Calculated properties

V_O + 2 H near the amorphous HfO2/amorphous SiO2 interface, model 2, 1.0 angstroms inside the HfO2 (amorphous) from interface 1 by HSE06 (remark: one site in one model; the passivant doesn't stay bonded at the defect; a nearby site is lower; a lower state of another sort isn't counted; this method missed its lab check) -> +4/+2 trap level above the valence band edge of amorphous HfO2 2.79 eV